Computed values

PET-OMat-S (machine-learned potential) gives Sn2CuAgNi4 (space group R-3m) an elastic stiffness constant C44 of 25.01 GPa.
PBE+D3(BJ) predicts that TaBiTe4 (space group P2/m) has an E_f of -0.16 eV atom⁻¹.
DFT (PBE) gives ordered PtS0.75Se1.25 (space group P3m1) (remark: doubtful: it includes the strain energy of another functional's geometry) an E_f of -0.35 eV atom⁻¹.
HSE06 hybrid DFT predicts that ordered SnS0.5Se0.5 (space group P4/mmm) (remark: doubtful: it includes the strain energy of another functional's geometry) has a configurational energy (R-3m ordering taken as zero) of 9.387 meV per atom.
RPBE predicts that Al2CuCo (space group P-6m2) has a magnetic moment per atom of 0.21 μB/atom.
PBE+D3(BJ) gives HfSnS4 (space group P-3m1) a theoretical energy gap of 0.91 eV.
r2SCAN meta-GGA gives Ni2Si (space group Pnma) a density of states within about 0.4 eV of the Fermi energy of 0.383 states/eV per atom.
PBE+D3(BJ) predicts that ordered GaTe0.25Se0.25S0.5 (space group P3m1) ((0001) in-plane biaxial strain of +1.6%) has an a of 3.835 Å, a lattice constant c of 15.68 Å, a theoretical density of 4.571 g/cc, a mean nearest-neighbour (NN) spacing of 2.463 Å, a distance from selenium to the closest atom in its first coordination shell of 2.500 Å and a longest Se–X distance (X = first-shell neighbor) of 2.500 Å.
DFT (PBE) gives WZr2C3 (space group I4/mmm) an E_f of -0.57 eV atom⁻¹.
GFN1-xTB (tight binding) gives Ge5Si (space group P-3m1) (-1% biaxial strain in the (0001) plane) a strain energy of 2.247 meV per atom and a mean in-plane stress σ∥ (positive = tensile) of -1.464 GPa.
DFT (PBEsol) gives a 2D slab of InBiSnTe4 (biaxial strain ε∥ = +1.5%) a theoretical energy gap of 0.32 eV.
HSEsol predicts that a 2D slab of GaSe (+0.8% uniaxial strain along the shortest lattice vector) has an electron affinity χ of 3.49 eV.
PBE+D3(BJ) predicts that NbScSe4 (space group P-6m2) ((0001) in-plane biaxial strain of +1.2%) has a density of states within about 0.2 eV of the Fermi energy of 1.080 states/eV per atom and a mean in-plane stress σ∥ (positive = tensile) of 1.468 GPa.
DFT (PBE) gives ordered Hf0.5Zr0.5O2 (space group P-4m2) (+0.8% [110] uniaxial strain) a lowest zone-center optical phonon frequency (negative if imaginary) of 40.28 cm^-1, an ε∞ (isotropic average) of 5.261 and a static refractive index n(0) averaged over directions of 2.294.
PET-MAD-S 1.6 (machine-learned potential) gives ordered In0.5Al0.5P0.5Sb0.5 (space group P3m1) (-3% biaxial strain in (11-20), no Poisson relaxation) a strain energy of 22.16 meV per atom and a mean in-plane stress σ∥ (positive = tensile) of -4.622 GPa.
DFT (PBE) gives a sheet of ZrTiSn2S8 (+1% biaxial strain in its plane) (remark: doubtful: the gap is so narrow that the bands may be inverted) an effective mass of electrons of 0.46 m_0.
DFT (PBEsol) predicts that rhombohedral BaTiO3 (space group R3m) (+3% uniaxial strain along [0001], other dimensions held) has a strain energy of 7.547 meV per atom and a longitudinal stress in uniaxial tension (+) or compression (−) of 6.402 GPa.
LAK predicts that ordered Sn0.75Si0.25 (space group P3m1) (remark: doubtful) has a density of states within about 0.2 eV of the Fermi energy of 0.076 states/eV per atom.
WC gives B2 AlNi (-1.6% [001] uniaxial strain) a density of states within about 0.2 eV of the Fermi energy of 0.421 states/eV per atom and a mean Fermi speed of 7.302 10⁵ m/s.
rev-vdW-DF2 gives ordered Hf0.5Ti0.5Se1.5Te0.5 (space group P21/m) an a of 6.380 Å, a unit-cell parameter b of 3.674 Å, a lattice constant c of 12.47 Å, a theoretical density of 6.715 g/cc, a mean nearest-neighbour (NN) spacing of 2.649 Å and a β (conventional cell) of 90.05 °.
DFT (PBEsol) predicts that ScBP2 (space group Amm2) (external pressure of 12 GPa) has an a of 16.65 Å, a unit-cell parameter b of 5.096 Å, a lattice constant c of 5.134 Å, a theoretical density of 3.590 g/cc, a mean nearest-neighbour (NN) spacing of 2.011 Å and a distance from boron to the closest atom in its first coordination shell of 1.812 Å.
RPBE predicts that W3NbS8 (space group P-6m2) (+2% [0001] uniaxial strain) has a density of states within about 0.4 eV of the Fermi energy of 0.189 states/eV per atom.
DFT-LDA predicts that PbTiBa2O6 (space group Fm-3m) has an atomic volume of 13.8 Å³ per atom.
GFN1-xTB (tight binding) gives SnGe3 (space group P-4m2) (remark: without LO-TO splitting) a highest optical phonon frequency at Γ of 230 cm^-1.